{"formula": "otherwise H-covered Ge(110)", "case": "reaction PH2C(CH3)3(g) → PHC(CH3)3* + H* (dissociative adsorption) at two bonded surface atoms (bare Ge and bare Ge), 1.36 nm² cell", "xc": "r²SCAN+rVV10", "formed P-Ge bond length in the final state (FS) [Å]": 2.35, "formed H-Ge bond length in the final state (FS) [Å]": 1.54}
{"formula": "Cl-covered Si(001)-2×1", "case": "reaction P(SiH3)3(g) + Cl* → P(SiH3)2* + SiH3Cl(g) (exchange with a surface group; the two bonds swap partners) at a surface Ge atom next to Si, 2.36 nm² cell", "xc": "r²SCAN+rVV10", "formed P-Ge bond length in the final state (FS) [Å]": 2.34}